## (101)-oriented α-cristobalite SiO2 with 2.4 O–TMS and 2.4 OH surface groups per 100 Å², band of the antisymmetric deformation of CH3 bonded to Si (10 modes per cell) at the reacting site after the step O-H* + SiMe3(NMe2) → O-SiMe3* + HNMe2, computational cell 1.6 nm² in area
DFT-PBEsol results
remark: not checked against measurements; one of several forms of this termination; the product may have lower forms; rough, from few k-points
IR band intensity per simulation cell (sum over both field directions parallel to the surface): 44 km/mol

## molybdenite (molybdenum(IV) sulfide) (P63/mmc), Ta atom occupying a Mo lattice site neighboring a N atom occupying a S lattice site, 2H polytype, at the measured lattice, charge -1, Cs symmetry, atom: the defect's N, with 2 Mo and 1 Ta as neighbours
DFT-r2SCAN results
highest local vibrational mode (LVM) frequency with only this atom allowed to move: 587 cm-1
middle principal Einstein frequency of the atom with the rest of the lattice held fixed: 567 cm-1
Einstein-oscillator wavenumber ν̃_E for one atom vibrating along its axis of smallest force constant in an otherwise rigid lattice: 517 cm-1

## clean Si0.5Ge0.5(100)-p(2×2) with buckled dimers, C atom (in C2H6N; bonded to 3 H and N; one of 2 alike) of reacted HfCp(NMe2)3 (split into C9H17HfN2 (on Ge) and C2H6N (on Si)), coverage 0.82 × 10¹⁴ cm⁻²
r2SCAN ΔSCF on r2SCAN+rVV10 geometries results
remark: not checked against measurements; one random arrangement of the alloy; other products may be lower
C 1s CLS (reference: C bonded to 3 H and 1 N in CpHf(NMe2)3 gas): -0.49 eV
initial-state component of the C 1s chemical shift with respect to C with one N and 3 H neighbours in cyclopentadienyl tris(dimethylamino)hafnium vapour: 1.06 eV
C 1s XPS shift, final-state part (ref. C bonded to 3 H and 1 N in HfCp(NMe2)3 gas): -1.55 eV

## wurtzite aluminum nitride (P63mc), Y atom occupying an Al lattice site neighboring a Ti atom occupying an Al lattice site, charge 0, spin 1/2, about Cs symmetry, nucleus: Al with 4 N at 1.87 to 1.91 Å, 2.95 Å from the atom with the most spin, mean of 2 alike
DFT-HSE06 results
remark: the isotropic part lacks core polarization
smallest-magnitude principal component of A(²⁷Al): 2.04 MHz
principal ²⁷Al hyperfine coupling of second-largest magnitude: 2.38 MHz
largest-magnitude principal value of the ²⁷Al hyperfine tensor: 3.99 MHz

## amorphous In-Ga-O with In:Ga = 1:5, Ga atom (neighbours O at 1.80, 1.85 and 1.86 Å; H at 1.68 Å; nearest metal Ga at 3.08 Å; 1.68 Å from the defect) at an O vacancy holding two H (charge 0; as two H on metals; the missing O was bonded to 3 Ga; nearest metals Ga at 1.9 Å, Ga at 2.0 Å, Ga at 2.1 Å, Ga at 3.7 Å and Ga at 3.9 Å)
HSE06 on r2SCAN geometries results
remark: such values missed their lab check; a learned potential made the glass; the sign means little, as η is near 1
C_Q (e²qQ/h) of ⁷¹Ga: 16.9 MHz
electric field gradient asymmetry parameter: 0.92

## CH3OH* dissociation to CH2OH* and H* on Ir(111) with 1.9 preadsorbed methylcyclopentadienyl groups per nm², slab area 1.61 × 10⁻¹⁴ cm² per cell
harmonic transition-state theory on rev-vdW-DF2 results
remark: this method missed its lab check on clean surfaces' barriers
base-10 logarithm of the forward reaction rate constant in s⁻¹ at 200 °C: 4.6
base-10 logarithm of the forward reaction rate constant in s⁻¹ at 300 °C: 5.8
base-10 logarithm of the forward reaction rate constant in s⁻¹ at 400 °C: 6.6
log10 of the reverse rate constant in s⁻¹ at 300 °C, per site at unit coverages: 5.9

## gaseous Y(NEtMe)2(OH)⁻, doublet, anion of: bis(ethylmethylamido)(hydroxo)yttrium
ωB97X-D3(BJ) results
E_ZPE: 6.246 eV

## fluorinated monoclinic HfO2(-111), with 18.3 F per nm², surface O atom (bonded to 3 Hf; 3.2 Å below the adsorbate-free surface's top heavy atom; one of 2 alike) beside intact adsorbed Hf(NEtMe)4, coverage 0.76 per nm²
HSE06 ΔSCF on r2SCAN+rVV10 geometries results
remark: its lab check passed, but had no case like this; the surface is metastable, as it has a lower form; a bond of the surface opens
EB(O 1s) (adsorbate-free surface E_vac = 0, calibrated to one experimental line): 537.79 eV
O 1s BE shift from the substrate signal: -0.15 eV

## zirconium trialuminide (Al3Zr) (I4/mmm), randomly placed interstitial N atoms, D0_23 structure, 5.8 defects per 100 lattice sites
DFT-PBEsol results
remark: the interstitials may not be on their most stable site
electronic density of states at the Fermi energy, N(EF): 0.27 states/(eV atom)

## β-silicon nitride, Au atom occupying a Si lattice site, charge state -3
DFT-r2SCAN results
remark: such values missed their lab check
initial-state N 1s core-level shift ΔEB with respect to the perfect crystal for the atom at 2.0 Å from the defect centre: -2.53 eV
initial-state N 1s core-level shift ΔEB with respect to the perfect crystal for the atom at 2.1 Å from the defect centre: -2.32 eV
initial-state N 1s core-level shift ΔEB with respect to the perfect crystal for the atom at 2.3 Å from the defect centre: -3.13 eV
initial-state N 1s core-level shift ΔEB with respect to the perfect crystal for the atom at 2.5 Å from the defect centre: -3.43 eV
initial-state N 1s ΔBE referenced to the defect-free host (1 atom, distance to defect center 3.0 Å, algebraic minimum over 2 nonequivalent sites at that distance): -1.50 eV
initial-state ΔEB(N 1s) w.r.t. perfect crystal (one atom at r = 3.0 Å from defect center, higher-valued of 2 site types at this r): -1.34 eV

## SiH4 adsorbed on Ni-terminated δ-Ni2Si(100) (axes b < a < c) precovered with 2.9 PF3 per nm², slab area 1.05 × 10⁻¹⁴ cm² per cell
rev-vdW-DF2 results
sum of net atomic Bader charges over the adsorbate: 0.08 e
ΔΦ_ads: -0.06 eV
highest unscaled harmonic adsorbate frequency ω_max: 2185 cm-1

## amorphous Ga2O3 (a-Ga2O3), O atom (bonded to 3 Ga; 2.66 Å from the defect) at an O vacancy holding one H (charge -1; as H on metal; the missing O was bonded to 3 Ga; nearest metals Ga at 1.7 Å, Ga at 1.9 Å, Ga at 2.1 Å, Ga at 3.1 Å and Ga at 3.3 Å)
LAK on r2SCAN geometries results
remark: such values missed their lab check; a learned potential made the glass; metals trap two of the electrons; includes a lasting rearrangement of the glass
NQCC C_Q for ¹⁷O: 6.17 MHz